Computed values

amorphous Ta2O5 with 4.7 OH per nm², reaction Mo(CO)6 → Mo(CO)5* + CO, 1.27 nm² cell | r2SCAN+rVV10 (remark: one patch of a glass that a learned potential made; the slab has a lower form) | QTAIM charge of the reacting O atom at the transition state -1.24 e | QTAIM charge of the reacting Mo atom at the transition state 1.48 e | QTAIM charge of the reacting C atom at the transition state 1.15 e
free pair of neutral manganese and cobalt atoms, lowest-energy electronic state found | scalar-relativistic r2SCAN | highest occupied molecular orbital (HOMO) energy at r = 2 Å -3.72 eV
amorphous InGaZnO4, Zn atom (bonded to 4 O and 1 H; to 4 O without the defect; 2.12 Å from the defect) at interstitial H (charge -1; as H on metal; nearest metals In at 1.9 Å, Zn at 2.1 Å, Ga at 2.1 Å, Zn at 2.3 Å and In at 3.1 Å) | r²SCAN (remark: such values missed their lab check; a learned potential made the glass; usually not the lowest form at this charge) | QCC C_Q for Zn-67 19.6 MHz | EFG asymmetry parameter η 0.78
zinc-blende Si$_{0.5}$Ge$_{0.5}$ in F$\bar{4}$3m, $\mathrm{Ni_{Si}}$ center, atomically ordered alloy, net magnetization 1 μB/cell (q = -1), 2 μB/cell (q = -2) | DD-r2SCAN (remark: the spin is unsure; such values missed their lab check) | vertical emission energy for radiative electron capture at charge state -1 0.31 eV | vertical absorption energy for exciting an electron from the defect at charge -2 to the conduction band 0.48 eV | E$_{em}$ for hole capture at q = -2 (vertical, if radiative) 0.62 eV | E$_{opt}$ (vertical), hole photoionization to the valence band from charge -1 0.79 eV
Al(N(CH3)2)Cl adsorbed on Al-terminated RuAl(100) | optB88-vdW//rev-vdW-DF2 (remark: the same calculation in rev-vdW-DF2 missed its lab check) | formation energy w.r.t. Al(s) + CH$_{4}$(g) + NH$_{3}$(g) + HCl(g) + H$_{2}$(g) -1.24 eV
SiMe3F adsorbed on bare Ru(0001), coverage 0.99 per nm², intact | r2SCAN+rVV10 (remark: this method missed its lab check; at best metastable, as a reacted form is lower in r2SCAN+rVV10) | E$_{ad}$ (negative values indicate attraction to the surface) -0.66 eV
4H-SiC, $\mathrm{Ni_{Si}}$ center, lattice site of multiplicity 2 and Wyckoff letter b, bonded to 4 C, bond lengths averaging 1.89 Å | DD-RSH-CAM (remark: this method missed its lab check on levels) | zero-phonon line energy E$_{ZPL}$ for capture of a hole by the defect with charge -2 1.94 eV | Franck–Condon shift for hole capture at charge -2 0.38 eV | avg. phonon energy (h⁺ capture at q = -2) 89 meV | lower-bound estimate of the Huang–Rhys parameter S for hole trapping in charge state -2 4.2 | classical barrier ΔE$_{b}$ for non-radiative hole capture in the -2 charge state 1.63 eV | vertical emission energy for radiative hole capture by the -2 state 1.56 eV
gaseous Ir(CO)(N2)⁺, triplet, cation of: carbonyl(dinitrogen)iridium | ωB97X-D3(BJ) | iridium–carbon distance 1.924 Å | distance from central Ir to ligand N 2.082 Å | C–Ir–N angle 180 °
MoO$_{2}$Cl$_{2}$(a) → MoOCl$_{2}$(a) + O(a) on the Mo(110) facet | harmonic transition-state theory on RPBE//rev-vdW-DF2 (remark: the saddle has no imaginary mode on a rigid slab; it probably has a faster way to split; further bonds break past the saddle) | log10 of the rate constant of the forward reaction in s⁻¹ at 200 °C 12.0 | log10 of the rate constant of the forward reaction in s⁻¹ at 300 °C 12.1 | log10 of the rate constant of the forward reaction in s⁻¹ at 400 °C 12.2 | common logarithm of the rate constant of the back reaction in s⁻¹ per site, at 300 °C and unit coverages 7.2 | log10 of the reactive sticking coefficient at 300 °C 0.0
OH-terminated SiO$_{2}$(101) (α-cristobalite, single silanols, 4.9 OH nm⁻²), etch step (*O)TiF3 + HF(g) → *OH + TiF4(g) (HF breaking the last Ti-O back bond; once the site has reacted with 2 HF; Ti in place of the reacting Si atom; the site also has a dative bond to *OH), cell area 1.63 nm² | r2SCAN+rVV10 | zero-point vibrational energy (ZPVE) correction to the barrier height from the adsorbed state -0.05 eV | transition-state ZPVE relative to that of the separated reactants 0.04 eV | ΔZPE for reactant adsorption 0.08 eV | ΔZPE of reaction (isolated reactants to isolated products) 0.03 eV
ZnO(10$\bar{1}$0) (wurtzite, P6_3mc, bare surface), reaction ZnCl2* + DME(g) → ZnCl2(DME)* (DME = 1,2-dimethoxyethane) at a top Zn atom (originally bonded to 3 O), 1.34 nm² supercell | RPBE//r2SCAN+rVV10 (remark: not checked against measurements; a state may be metastable) | reaction energy ΔE for taking up the ligand -0.12 eV
gaseous Ga(O2CH)2, name: bis(formato)gallium | binary-encounter-Bethe (BEB) theory on Hartree-Fock orbitals with an ωB97M-V threshold (remark: not checked against measurements) | total electron ionization (EI) cross-section maximum 11.1 Å² | position of the maximum in the electron ionisation cross-section 98 eV
gas-phase dissociation InMe2(SiH3)⁻ → InMe2 + SiH3⁻ | ωB97M-V//ωB97X-D3(BJ) (remark: not checked against measurements) | D(0 K) 1.90 eV
uncovered (110) face of tungsten, surface W atom (bonded to 10 W, and to 3 C of the adsorbate; 0.1 Å above the adsorbate-free surface's top heavy atom) beside reacted PhSH (split into C6H5S (on W) and H (on W)), adsorbed at an areal density of 0.88/nm² | r2SCAN+rVV10 (remark: other products may be lower) | shortest W-W bond distance 2.71 Å | length of the longest tungsten–tungsten bond 3.21 Å | minimum W–C bond distance to the adsorbed species 2.20 Å | longest W–C bond length to the adsorbate 2.58 Å
Y$_{2}$Rh$_{3}$Sn$_{5}$ in Cmc2$_{1}$, at the r2SCAN equilibrium geometry, lattice constants ordered a < c < b | HSE06 | average Fermi velocity 5.68 ×10⁵ m/s
vanadium on W's site in free-standing monolayer WSSe (Janus 2H) | r2SCAN+rVV10 (remark: depends on the cell's size; such values missed their lab check) | E(+/0) - E$_{VBM}$ -0.22 eV | E$_{CBM}$ - E(+/0) 2.07 eV | position of the +1/0 defect transition level relative to E$_{vac}$ -5.89 eV